First-principles data

- C16H14Cl2O3 (space group P21): r²SCAN+rVV10 electron density of states mass 8.0 m_e, effective density of conduction states at 300 K 5.7e+20 per cm³, distance to the next conduction band 0.00 eV, hole mass 4.1 m_e, hole density of states mass 4.7 m_e, effective density of valence states at 300 K 2.6e+20 per cm³